{"compound": "wurtzite ZnO", "space_group": "P63mc", "system": "Tc on Zn's site, net spin 2 μB at charge +3 and 1 μB at charge +2", "method": "HISS + one-dimensional multiphonon theory with HSE06 coupling", "remark": "the spin is unsure; from an extrapolated curve; other routes probably dominate; depends on where the coupling is taken; such values missed their lab check badly, and real capture can be far faster", "direct multiphonon-emission cross section for conduction-band electron capture at 300 K, q = +3 [cm²]": 1.1e-18}
{"compound": "hexagonal La2O3", "space_group": "P-3m1", "system": "C substitutional on O (C(O)), net spin 1 μB at charge +3 and 2 μB at charge +2, in a metastable form at charge +3", "method": "r²SCAN + one-dimensional multiphonon theory with HSE06 coupling", "remark": "one charge is never the lowest (negative U); the host also self-traps holes; from an extrapolated curve; such values missed their lab check badly, and real capture can be far faster", "hole-capture cross section of the +2 charge state at 300 K, direct multiphonon process [cm²]": 7.3e-19}
{"compound": "β-Si3N4", "system": "H–Al defect pair (H(i)–Al(Si)), net spin 1 μB at charge -1 and 0 μB at charge -2", "method": "HISS + one-dimensional multiphonon theory with HSE06 coupling", "remark": "one charge is never the lowest (negative U); it has rearranged away from the named sites; the pair isn't bound at some charges; one vibration describes it poorly; depends on where the coupling is taken; such values missed their lab check badly, and real capture can be far faster", "direct multiphonon-emission cross section for conduction-band electron capture at 300 K, q = -1 [cm²]": 5e-21}
{"compound": "w-AlN", "system": "Ir substitutional on Al (Ir(Al)), net spin 2 μB at charge -2 and 1 μB at charge -3, in a metastable form at charge -3", "method": "HSE06 + one-dimensional multiphonon theory", "remark": "depends on where the coupling is taken; such values missed their lab check badly, and real capture can be far faster", "direct multiphonon-emission cross section for conduction-band electron capture at 300 K, q = -2 [cm²]": 4.5e-19, "direct multiphonon-emission cross section for conduction-band electron capture at 150 K, q = -2 [cm²]": 2.9e-20, "direct multiphonon-emission cross section for conduction-band electron capture at 450 K, q = -2 [cm²]": 1.6e-18, "electron trapping coefficient at 300 K via direct multiphonon emission, trap charge state -2 prior to capture [cm³/s]": 9.6e-12, "activation energy of the electron capture cross-section near 300 K, charge state -2 [eV]": 0.09}
{"compound": "zinc-blende GaAs", "space_group": "F-43m", "system": "C on As's site next to a vacancy of As, net spin 1 μB at charge -1 and 0 μB at charge -2", "method": "DD-r²SCAN + one-dimensional multiphonon theory with HSE06 coupling", "remark": "one charge is never the lowest (negative U); the pair isn't bound at some charges; one vibration describes it poorly; the carrier changes its orbital on the way; such values missed their lab check badly, and real capture can be far faster", "direct multiphonon-emission cross section for conduction-band electron capture at 300 K, q = -1 [cm²]": 1.4e-16}
{"compound": "diamond cubic Si", "space_group": "Fd-3m", "system": "Te–Bi defect pair (Te(Si)–Bi(Si)), net spin 1 μB at charge +2 and 0 μB at charge +1", "method": "HISS + one-dimensional multiphonon theory with HSE06 coupling", "remark": "one charge is never the lowest (negative U); it has rearranged away from the named sites; the pair isn't bound at some charges; one vibration describes it poorly; such values missed their lab check badly, and real capture can be far faster", "hole-capture cross section of the +1 charge state at 300 K, direct multiphonon process [cm²]": 2.3e-16}
{"compound": "monoclinic Ga2O3", "system": "vacancy–S defect pair (Va(O)–S(O)), on the O site with 3 Ga neighbours at a mean 1.91 Å and the O site with 3 Ga neighbours at a mean 1.87 Å, net spin 1 μB at charge +1 and 0 μB at charge 0, in a metastable form at charge +1", "method": "DD-r²SCAN + one-dimensional multiphonon theory with HSE06 coupling", "remark": "one charge is never the lowest (negative U); the host also self-traps holes; from an extrapolated curve; depends on where the coupling is taken; such values missed their lab check badly, and real capture can be far faster", "hole-capture cross section of the 0 charge state at 300 K, direct multiphonon process [cm²]": 2.3e-21}
{"compound": "baddeleyite-type HfO2", "system": "O–H defect pair (O(i)–H(i)), net spin 1 μB at charge +2 and 0 μB at charge +1, in a metastable form at charge +1", "method": "DD-r²SCAN + one-dimensional multiphonon theory with HSE06 coupling", "remark": "the pair isn't bound at some charges; one vibration describes it poorly; one charge is only metastable; the host also self-traps holes; from an extrapolated curve; such values missed their lab check badly, and real capture can be far faster", "hole-capture cross section of the +1 charge state at 300 K, direct multiphonon process [cm²]": 6.8e-17}
{"compound": "alpha-Al2O3", "space_group": "R-3c", "system": "interstitial Cu, net spin 1 μB at charge 0 and 0 μB at charge -1, in a metastable form at charge 0", "method": "DD-r²SCAN + one-dimensional multiphonon theory with HSE06 coupling", "remark": "one charge is never the lowest (negative U); one vibration describes it poorly; from an extrapolated curve; near or past the s-wave limit, so it only shows fast capture; such values missed their lab check badly, and real capture can be far faster", "direct multiphonon-emission cross section for conduction-band electron capture at 300 K, q = 0 [cm²]": 3.6e-13}
{"compound": "InGaZnO4", "space_group": "P2/m", "system": "H–vacancy defect pair (H(i)–Va(In)), with its cations ordered, on the In site with 6 O neighbours at a mean 2.19 Å, net spin 1 μB at charge -1 and 0 μB at charge -2", "method": "HISS + one-dimensional multiphonon theory with HSE06 coupling", "remark": "such values missed their lab check badly, and real capture can be far faster", "direct multiphonon-emission cross section for conduction-band electron capture at 300 K, q = -1 [cm²]": 6.6e-19}
{"compound": "4H-SiC", "system": "Mg–B defect pair (Mg(Si)–B(C)), on the quasi-cubic site of C and the quasi-cubic site of Si, net spin 1 μB at charge -2 and 0 μB at charge -3", "method": "DD-r²SCAN + one-dimensional multiphonon theory with HSE06 coupling", "remark": "the pair isn't bound at some charges; such values missed their lab check badly, and real capture can be far faster", "direct multiphonon-emission cross section for conduction-band electron capture at 300 K, q = -2 [cm²]": 1.2e-19}
{"compound": "wurtzite GaN", "space_group": "P63mc", "system": "S on N's site next to interstitial H, net spin 1 μB at charge +1 and 0 μB at charge 0, in a metastable form at charge +1", "method": "DD-r²SCAN + one-dimensional multiphonon theory with HSE06 coupling", "remark": "one charge is never the lowest (negative U); the pair isn't bound at some charges; such values missed their lab check badly, and real capture can be far faster", "hole-capture cross section of the 0 charge state at 300 K, direct multiphonon process [cm²]": 1.2e-17}
{"compound": "diamond-cubic Ge", "space_group": "Fd-3m", "system": "Bi on Ge's site next to C on Ge's site, net spin 1 μB at charge 0 and 0 μB at charge -1", "method": "r²SCAN + one-dimensional multiphonon theory with HSE06 coupling", "remark": "one charge would lose its carrier to a band; from an extrapolated curve; other routes probably dominate; such values missed their lab check badly, and real capture can be far faster", "hole-capture cross section of the -1 charge state at 300 K, direct multiphonon process [cm²]": 1.3e-16}
{"compound": "HfZrO4", "space_group": "Pc", "system": "Zn on Hf's site, net spin 1 μB at charge -1 and 0 μB at charge -2", "method": "r²SCAN + one-dimensional multiphonon theory with HSE06 coupling", "remark": "one charge is never the lowest (negative U); the host also self-traps holes; from an extrapolated curve; near or past the s-wave limit, so it only shows fast capture; such values missed their lab check badly, and real capture can be far faster", "hole-capture cross section of the -2 charge state at 300 K, direct multiphonon process [cm²]": 1.5e-13}
{"compound": "monoclinic ZrO2", "space_group": "P2_1/c", "system": "Cd substitutional on Zr (Cd(Zr)), net spin 1 μB at charge -1 and 0 μB at charge -2", "method": "DD-r²SCAN + one-dimensional multiphonon theory with HSE06 coupling", "remark": "one charge is never the lowest (negative U); the carrier changes its orbital on the way; the host also self-traps holes; from an extrapolated curve; near or past the s-wave limit, so it only shows fast capture; such values missed their lab check badly, and real capture can be far faster", "hole-capture cross section of the -2 charge state at 300 K, direct multiphonon process [cm²]": 4.6e-14}
{"compound": "bixbyite In2O3", "space_group": "Ia-3", "system": "Mn substitutional on In (Mn(In)), on the In site with 6 O neighbours at a mean 2.19 Å, net spin 3 μB at charge +1 and 4 μB at charge 0, in a metastable form at charge +1", "method": "r²SCAN + one-dimensional multiphonon theory with HSE06 coupling", "remark": "from an extrapolated curve; other routes probably dominate; depends on where the coupling is taken; such values missed their lab check badly, and real capture can be far faster", "direct multiphonon-emission cross section for conduction-band electron capture at 300 K, q = +1 [cm²]": 1.1e-20}
{"compound": "bixbyite Y2O3", "system": "Ti substitutional on Y (Ti(Y)), on the Y site with 6 O neighbours at a mean 2.28 Å, net spin 0 μB at charge +1 and 1 μB at charge 0", "method": "r²SCAN + one-dimensional multiphonon theory with HSE06 coupling", "remark": "from an extrapolated curve; other routes probably dominate; such values missed their lab check badly, and real capture can be far faster", "direct multiphonon-emission cross section for conduction-band electron capture at 300 K, q = +1 [cm²]": 7.8e-15}
{"compound": "rutile SnO2", "system": "Cd substitutional on Sn (Cd(Sn)), net spin 3 μB at charge +1 and 2 μB at charge 0, in a metastable form at charge 0", "method": "HSE06 + one-dimensional multiphonon theory", "remark": "such values missed their lab check badly, and real capture can be far faster", "hole-capture cross section of the 0 charge state at 300 K, direct multiphonon process [cm²]": 1.5e-16, "hole-capture cross section of the 0 charge state at 150 K, direct multiphonon process [cm²]": 2.4e-16, "hole-capture cross section of the 0 charge state at 450 K, direct multiphonon process [cm²]": 1.1e-16, "hole capture coefficient Cp at 300 K by direct multiphonon capture, initial charge state 0 [cm³/s]": 1.5e-09, "local Arrhenius activation energy of the cross-section for capturing a hole at charge 0, near 300 K [eV]": -0.02}
{"compound": "HfSiO4", "space_group": "I4_1/amd", "system": "Mn substitutional on Hf (Mn(Hf)), net spin 4 μB at charge +1 and 3 μB at charge 0", "method": "HISS + one-dimensional multiphonon theory with HSE06 coupling", "remark": "the spin is unsure; other routes probably dominate; such values missed their lab check badly, and real capture can be far faster", "hole-capture cross section of the 0 charge state at 300 K, direct multiphonon process [cm²]": 7.1e-17}
{"compound": "sphalerite ZnSe", "system": "Fe substitutional on Zn (Fe(Zn)), net spin 5 μB at charge +1 and 4 μB at charge 0", "method": "HISS + one-dimensional multiphonon theory with HSE06 coupling", "remark": "such values missed their lab check badly, and real capture can be far faster", "hole-capture cross section of the 0 charge state at 300 K, direct multiphonon process [cm²]": 1.4e-16}
{"compound": "C", "space_group": "Fd-3m", "system": "substitutional Zn atom (Zn(C)), net spin 3 μB at charge +1 and 2 μB at charge 0", "method": "HISS + one-dimensional multiphonon theory with HSE06 coupling", "remark": "the spin is unsure; other routes probably dominate; such values missed their lab check badly, and real capture can be far faster", "hole-capture cross section of the 0 charge state at 300 K, direct multiphonon process [cm²]": 6.5e-22}
{"compound": "cubic GaP", "system": "Rh substitutional on Ga (Rh(Ga)), net spin 3 μB at charge -1 and 2 μB at charge -2", "method": "HISS + one-dimensional multiphonon theory with HSE06 coupling", "remark": "from an extrapolated curve; such values missed their lab check badly, and real capture can be far faster", "direct multiphonon-emission cross section for conduction-band electron capture at 300 K, q = -1 [cm²]": 6.8e-18}
{"compound": "rutile (TiO2)", "system": "Re substitutional on Ti (Re(Ti)), net spin 1 μB at charge +2 and 2 μB at charge +1, in a metastable form at charge +1", "method": "HSE06 + one-dimensional multiphonon theory", "remark": "depends on the cell's size; from an extrapolated curve; other routes probably dominate; depends on where the coupling is taken; such values missed their lab check badly, and real capture can be far faster", "direct multiphonon-emission cross section for conduction-band electron capture at 300 K, q = +2 [cm²]": 1.5e-18, "direct multiphonon-emission cross section for conduction-band electron capture at 150 K, q = +2 [cm²]": 2e-18, "direct multiphonon-emission cross section for conduction-band electron capture at 450 K, q = +2 [cm²]": 1.3e-18, "electron trapping coefficient at 300 K via direct multiphonon emission, trap charge state +2 prior to capture [cm³/s]": 1.8e-11, "activation energy of the electron capture cross-section near 300 K, charge state +2 [eV]": -0.01}
{"compound": "sphalerite (ZnS)", "system": "Co substitutional on Zn (Co(Zn)), net spin 3 μB at charge 0 and 2 μB at charge -1", "method": "HSE06 + one-dimensional multiphonon theory", "remark": "such values missed their lab check badly, and real capture can be far faster", "direct multiphonon-emission cross section for conduction-band electron capture at 300 K, q = 0 [cm²]": 2.9e-15, "direct multiphonon-emission cross section for conduction-band electron capture at 150 K, q = 0 [cm²]": 4e-15, "direct multiphonon-emission cross section for conduction-band electron capture at 450 K, q = 0 [cm²]": 2.2e-15, "electron trapping coefficient at 300 K via direct multiphonon emission, trap charge state 0 prior to capture [cm³/s]": 7.6e-08, "activation energy of the electron capture cross-section near 300 K, charge state 0 [eV]": -0.01}
{"compound": "alpha-quartz SiO2", "space_group": "P3221", "system": "interstitial B, net spin 0 μB at charge +1 and 1 μB at charge 0, in a metastable form at charge +1", "method": "r²SCAN + one-dimensional multiphonon theory with HSE06 coupling", "remark": "one charge is never the lowest (negative U); other routes probably dominate; such values missed their lab check badly, and real capture can be far faster", "hole-capture cross section of the 0 charge state at 300 K, direct multiphonon process [cm²]": 1e-22}
{"compound": "zinc blende SiGe", "system": "vacancy–B defect pair (Va(Si)–B(Si)), an ordered alloy, net spin 2 μB at charge -1 and 1 μB at charge -2", "method": "r²SCAN + one-dimensional multiphonon theory with HSE06 coupling", "remark": "the spin is unsure; the pair isn't bound at some charges; from an extrapolated curve; other routes probably dominate; such values missed their lab check badly, and real capture can be far faster", "hole-capture cross section of the -2 charge state at 300 K, direct multiphonon process [cm²]": 1.7e-19}
{"compound": "cubic BAs", "space_group": "F-43m", "system": "interstitial H, net spin 1 μB at charge 0 and 0 μB at charge -1, in a metastable form at charge 0", "method": "DD-r²SCAN + one-dimensional multiphonon theory with HSE06 coupling", "remark": "from an extrapolated curve; such values missed their lab check badly, and real capture can be far faster", "direct multiphonon-emission cross section for conduction-band electron capture at 300 K, q = 0 [cm²]": 5.5e-20}